MgRuPdIn (space group F-43m), -2.4% biaxial strain in the (111) plane | PET-OMAD-S (machine-learned potential) | ΔE vs. the undeformed cell 17.26 meV atom⁻¹ | average in-plane normal stress (+ tensile, − compressive) -7.496 GPa